Simulation summary

compound, space group, case, theory, mean separation of the defect's magnesium atom from 3 neighbouring oxygen atoms [Å]
HfZrO4, "Pc, #7", "point defect Mg_Hf, polar o-phase, Hf/Zr on alternating (001) planes, q = -2, defect point group C1", PBEsol at r²SCAN's lattice, 2.112